First-principles data

(2×1) Si(001) at zero adsorbate coverage, reaction SiH3Cl(g) → SiH2Cl* + H* (dissociative adsorption) at facing atoms of two dimer rows (bare Si and bare Si), 2.36 nm² cell by r2SCAN+rVV10 => length of the new Si-Si bond in the product 2.33 Å, newly formed H–Si bond distance in the final state 1.50 Å